Calculated properties

Crystal & Space group & Case & Theory & Remark & Result \\
\hline
rhombohedral TiBaO3 & - & Li interstitial defect & HSE06 & a lower state may be missing; not converged with the cell's size; this method missed its lab check on levels & emission FWHM at 300 K for hole capture in charge state 0 0.67 eV \\
cubic Sc2O3 & Ia-3 & Zr on Sc's site next to a vacancy of Sc, in the lowest form on its migration path & PBEsol & a rival form or path lies close; not checked against measurements & lowest principal value of the defect elastic dipole, q = -2, Fermi energy at the valence-band maximum (expansion positive) 6.6 eV; P2 (principal elastic dipole components ordered P1 ≤ P2 ≤ P3, positive = expansive), q = -2, EF = E_VBM 7.8 eV; P1 in the -2 charge state for EF = Ev (elastic dipole principal values ordered P1 ≥ P2 ≥ P3, positive for dilatation of the crystal) 14.6 eV \\
alpha-quartz SiO2 & - & complex of substitutional Sn on the Si site and a Cu interstitial defect, ground-state configuration in each charge state & HSEsol & not checked against measurements & V_rel (q = +2, EF = VBM) 9.5 Å3; defect relaxation volume in charge state +2 at EF = E_CBM 42.9 Å3 \\
baddeleyite-type HfO2 & - & complex of substitutional In on the Hf site and substitutional S on the O site, charge 0, spin 1/2, on the O site with 3 Hf at a mean 2.08 Å, about C1 symmetry, nucleus: Hf with 7 O at 2.07 to 2.24 Å and 1 S at 2.82 Å, 2.82 Å from the atom with the most spin & HSE06 & this charge is never the stable one & spin-up minus spin-down electron count in the atom's Voronoi cell -0.009 electrons; p contribution to the site's PAW-sphere spin magnetisation -0.001 electrons; d-orbital spin population in the atom's PAW sphere -0.009 electrons \\
dimerized Si(100) (2×1) fully covered by OH/H pairs, one per dimer, with the OH groups in line along one side of the row & - & Cl atom (in Cl2S, which has no bond to the surface; bonded to S; one of 2 alike) of reacted SOCl2 (split into Cl2S (with no bond to the surface) and O (on Si)), coverage 0.85 × 10¹⁴ cm⁻² & HSE06 ΔSCF on r2SCAN+rVV10 geometries & not checked against measurements; the surface is metastable, as it has a lower form; other products may be lower; less sure, as electrons probably drifted into a level that the hole pulls down & Cl 2p3/2 BE shift (reference: Cl attached to S in SOCl2 vapor) -1.67 eV \\
one Na adatom on H-terminated Ru(0001) with H in every fcc hollow & - & - & RPBE & the same calculation in r2SCAN+rVV10 missed its lab check on barriers & lowest hopping diffusion barrier 0.099 eV \\
C diffusion in fcc Rh along the Σ3 (112) symmetric tilt grain boundary with tilt axis [1-10] & - & - & RPBE & the same calculation in r2SCAN missed its lab check & activation energy for migration of interstitial C along [1-10] 0.43 eV; activation energy for migration of interstitial C along [11-1] 1.65 eV \\
SiC & P63mc & 6H, uniaxial tensile stress along [10-10] & r²SCAN & - & energy relative to the unstrained structure at 15% tensile strain 288.9 meV/atom; energy relative to the unstrained structure at 17.5% tensile strain 371.2 meV/atom; energy relative to the unstrained structure at 18.8% tensile strain 412.2 meV/atom; energy relative to the unstrained structure at 20% tensile strain 451.9 meV/atom \\
amorphous oxide of In and Zn in the atomic ratio 1:3 & - & Zn atom (bonded to 4 O; 3.73 Å from the defect) at an O vacancy holding two H (charge 0; as two H on metals; the missing O was bonded to 4 Zn; nearest metals Zn at 1.7 Å, Zn at 2.0 Å, Zn at 2.5 Å, Zn at 3.1 Å and Zn at 3.4 Å) & LAK on r2SCAN geometries & such values missed their lab check; a learned potential made the glass; includes a lasting rearrangement of the glass & electric quadrupole interaction constant C_Q(⁶⁷Zn) -11.5 MHz \\
amorphous oxide of In and Ga in the atomic ratio 1:2 & - & Ga atom (bonded to 4 O; 3.32 Å from the defect) at interstitial H (charge +1; as a hydroxyl; nearest metals Ga at 2.3 Å, In at 2.7 Å, Ga at 3.1 Å, In at 3.3 Å and Ga at 3.3 Å) & LAK on r2SCAN geometries & such values missed their lab check; a learned potential made the glass & gallium-71 quadrupolar coupling C_Q 19.6 MHz \\
initially bare ZrN(100), after replacing 9.5 N per nm² by 3 F each & - & 0.84 nm² cell & r2SCAN+rVV10 & a rebuilt layer, which a real surface needn't reach; from a provisional projection; its electronic state is in doubt & initial-state average ICOHP of the back bonds to N left unbroken, for surface Zr that gains 1 added F neighbors -3.19 eV; bond-averaged ICOHP for intact back bonds from surface Zr with 1 added F to neighboring N, after modification -3.55 eV \\
monoclinic ZrO2 & P21/c & C interstitial defect, total magnetic moment 1 μB for q = +3 and 0 μB for q = +2, metastable configuration at q = +2 & r²SCAN & one charge is never the lowest (negative U) & configuration-coordinate difference ΔQ between the q = +3 and q = +2 equilibrium geometries 2.48 amu^½ Å; largest atom displacement on changing charge state, +3/+2 0.32 Å \\
AlN & - & complex of substitutional Hf on the Al site and substitutional Hf on the Al site, charge -1, spin 1/2, about Cs symmetry, nucleus: Al with 4 N at 1.86 to 1.90 Å, 3.14 Å from the atom with the most spin, mean of 2 alike & HSE06 & - & ²⁷Al quadrupolar coupling constant 1.24 MHz; η 0.89; spin-up minus spin-down electron count in the atom's Voronoi cell 0.003 electrons; s contribution to the site's PAW-sphere spin magnetisation 0.001 electrons; d-orbital spin population in the atom's PAW sphere 0.001 electrons \\
β-Si3N4 & - & complex of substitutional Ge on the Si site and a Si-on-N antisite, charge +2, Cs symmetry, local vibrational mode: the 2nd highest of 3, mostly of atoms other than the defect's Si, in a phonon gap & PBEsol at r2SCAN's lattice & its lab check passed, but had no case like this & ν_harm 802 cm^-1 \\
ZrB2 & P6/mmm & substitutional Cd on the Zr site & r²SCAN & - & Bader charge on Cd 0.74 e; magnetic moment on the Cd atom 0 Bohr magnetons; relaxation volume 1.9 Å3; shortest cadmium-boron distance 2.58 Å; shortest cadmium-zirconium distance 3.15 Å \\
amorphous InGaZnO_x (In/Ga/Zn molar ratio 1/4/1) & - & Ga atom (bonded to 5 O; to 4 O without the defect; 2.50 Å from the defect) at an O vacancy (charge +2; the missing O was bonded to 3 In and 1 Ga; nearest metals In at 2.4 Å, In at 2.5 Å, In at 2.5 Å, Ga at 2.5 Å and Ga at 3.2 Å) & r²SCAN & such values missed their lab check; a learned potential made the glass; includes a lasting rearrangement of the glass & gallium-71 quadrupolar coupling C_Q 25.3 MHz; quadrupole asymmetry parameter η 0.22 \\
clean Cu(110) surface & - & etch step CH3F(g) → CH3 (on 2 Cu) + F (on 2 Cu) (CH3F breaking its C-F bond), surface unit cell of 1.08 nm² & transition-state theory on rev-vdW-DF2//r2SCAN+rVV10 & not checked against measurements; its electronic state is in doubt & log10 of the gas-surface reaction rate per open site in s⁻¹ at 1 Torr and 25 °C, gas phase as the initial state -13.0; log10 of the gas-surface reaction rate per open site in s⁻¹ at 1 Torr and 250 °C, gas phase as the initial state -5.8; log10 of the gas-surface reaction rate per open site in s⁻¹ at 1 Torr and 600 °C, gas phase as the initial state -1.6; log10 of the kinetic constant in s⁻¹ for the adsorbed molecule passing over the barrier at 25 °C -5.8; log10 of the kinetic constant in s⁻¹ for the adsorbed molecule passing over the barrier at 250 °C 2.4 \\
hydroxylated (0001) surface of α-Al2O3 with a bridging OH density of 15.3 nm⁻² & - & surface O atom (bonded to 2 Al, and to Al of the adsorbate; accepting an H bond from O; level with the adsorbate-free surface's top heavy atom) beside the adsorbed product of the step O-AlEt2* + O3 → O-AlEt(CH2CH2-OOOH)* (earlier: AlEt3 monomer binds at O-H and loses Et as C2H6), coverage 0.73 × 10¹⁴ cm⁻² & PBEsol ΔSCF on r2SCAN+rVV10 geometries & its lab check passed, but had no case like this; the product may have lower forms & O 1s binding energy (referenced to the vacuum level of the adsorbate-free surface, calibrated to one measured line) 533.92 eV; binding energy offset of the oxygen 1s photoemission peak from the substrate's own peak -0.42 eV \\
bare Ta(110) & - & C atom (in C3H7O; bonded to H, O and 2 C) of reacted iPrOH (split into C3H7O (on Ta) and H (on Ta)), coverage 0.81 per nm² & r2SCAN+rVV10 & other products may be lower & C-H bond distance 1.10 Å; C-O bond distance 1.49 Å; bonded C–C distance 1.51 Å; vertical position with respect to the top non-H surface atom prior to adsorption 2.8 Å \\
reaction Zr(CH3)2Cp2* → Zr(CH2)(CH3)Cp2* + H* on Al-terminated D023-ZrAl3(110) & - & - & optB88-vdW//rev-vdW-DF2 & the same calculation in rev-vdW-DF2 missed its lab check; the barrier may be too low, as DFT didn't follow the whole path & Ea from the adsorbed reactant 0.94 eV; saddle-point energy with respect to the gaseous reactant 0.11 eV \\
amorphous InGaZnO_x (In/Ga/Zn molar ratio 1/3/6) & - & Zn atom (bonded to 5 O; 3.71 Å from the defect) at an O vacancy with one H 2.9 Å away (charge -1; as H on metal; the missing O was bonded to 1 Ga and 2 Zn; the metals nearest to the vacant site are Ga at 1.5 Å, Zn at 1.7 Å, Zn at 1.8 Å, Zn at 2.7 Å and Ga at 3.3 Å) & r²SCAN & such values missed their lab check; a learned potential made the glass; metals trap two of the electrons, and in HSE06 such forms are almost never as stable as charge +1 & electric quadrupole interaction constant C_Q(⁶⁷Zn) -6.0 MHz; quadrupole asymmetry parameter η 0.70 \\
Mo & Im-3m & substitutional Ca dopant & RPBE on r2SCAN geometries & not checked against measurements & dissolution energy of Ca, referenced to bulk Ca 2.78 eV \\
a free-standing (001) film of 6 cation layers cut from monoclinic (P21/c) ZrO2 & - & 2×1 cell, bare, doped with 1 Ti for Zr per 54 Å² cell, dopants in the outermost cation layer & one-shot HSE06 on r2SCAN+rVV10 orbitals and geometries & not checked against measurements; the k-mesh can miss a band edge & ionisation energy I for the face near the dopant sites 8.77 eV; ionization potential on the side away from the dopants 8.86 eV; E_vac − E_CBM at the surface near the dopants 3.25 eV; electron affinity (E_vac − EC), far face 3.34 eV; theoretical bandgap energy (counting any surface states) 5.5 eV \\
reaction ScCp3* → Sc(cyclo[CCHCHCHCH])Cp2* + H* on Al/Sc-terminated Al3Sc(111) precovered with 6.9 H per nm² & - & 2.03 nm² surface supercell & harmonic transition-state theory on RPBE//rev-vdW-DF2 & the surface itself rearranges; the search may have missed a lower arrangement of the layer; any barrier to entering the layer is left out; only an estimate, as no saddle converged; may be too fast, as any rise to the separated fragments isn't counted & log10 of the unblocked reaction probability per gas-surface encounter at 300 °C (no blocking by the layer) -14.9 \\